DFT results

Ca₂YH₇ (I4/mmm, tetragonal) by r²SCANh => formation energy per atom -0.7 eV atom⁻¹
iron(II) molybdate (P2/c, monoclinic) by r²SCAN => formation energy per atom -1.9 eV atom⁻¹; vs experiment: FeMoO4 (phase not stated): formation enthalpy -257.5 kcal/mol, or -1.861 eV/atom (298 K)
barium metatantalate (P4/mmm, tetragonal) by r²SCAN => formation energy per atom -3.2 eV atom⁻¹
BiUO4 (R-3m) by r²SCAN => formation energy per atom -2.6 eV atom⁻¹
CaFe₂Se₄ (Cccm, orthorhombic) by r²SCAN => formation energy per atom -0.9 eV atom⁻¹
La2O2Se (P-3m1) by r²SCAN+rVV10 => formation energy per atom -3.4 eV atom⁻¹
Sr3Fe3O8 (C2/m) by r²SCAN+U+rVV10 => formation energy per atom -2.3 eV atom⁻¹
Li2SnBr6 (R-3) by vdW-DF3-opt2 => formation energy per atom -1.1 eV atom⁻¹
Ag₂BaGeTe₄ (I222, orthorhombic) by r²SCAN => formation energy per atom -0.6 eV atom⁻¹
RbPb₃O₆ (Cm, monoclinic), spin polarisation off by r²SCAN => formation energy per atom -1.1 eV atom⁻¹
NiMnCr₂O₆ (R3, rhombohedral) by r²SCAN+U => formation energy per atom -2.0 eV atom⁻¹
Sc₂Rh₅CuB₂ (P4/mmm, tetragonal) by r²SCAN => formation energy per atom -0.7 eV atom⁻¹
TlBSe3 (Cc) by HSEsol => formation energy per atom -0.3 eV atom⁻¹
CsTl4F5 (C2/m) by r²SCAN+rVV10 => formation energy per atom -2.1 eV atom⁻¹
ruthenium tetraphosphide (C2/c, monoclinic) by r²SCAN+rVV10 => formation energy per atom -0.5 eV atom⁻¹
NaGaSn5 (C2) by r²SCAN => formation energy per atom -0.1 eV atom⁻¹